* Si dangling bond (backed by three Si) with added NH2 near the interface of HfO2 on Si(001), 0.6 Å into the Si from interface 1, the upper (001) face of Si against HfO2: HISS (remark: one site in one model; a nearby site is lower; a lower state of another sort isn't counted; the site was built around H, so may be tight; a lower structure may be missing; the passivant also bonds to other atoms; not checked against measurements) binding energy (positive if bound) relative to a free NH2 radical (Fermi level at the VBM of Si) 3.09 eV